DFT results

CoFe₂Ir₃Pt₂ [Pmm2, #25] (biaxial ε_∥ = -3%, (010) plane) was studied in PBE, where its near-Fermi-level density of states (DOS, window half-width ≈ 0.2 eV) equals 1.020 states/eV per atom, its spin polarization near the Fermi level equals 5.40 % and its maximum site-projected spin moment equals 2.908 μ_B.
rock-salt LaAs [Fm-3m] (-3% biaxial strain in the (001) plane, other dimensions held) was studied in PBE (remark: doubtful), where its near-Fermi-level density of states (DOS, window half-width ≈ 0.2 eV) equals 0.122 states/eV per atom.